compound, space group, system, method, density of states within about 0.2 eV of the Fermi energy [states/eV per atom]
LaYAg2, Fm-3m, "(110) surface, 13.0 Å film", HSE, 0.738
HfPt₃Pd₄, Immm, -, HSE, 0.511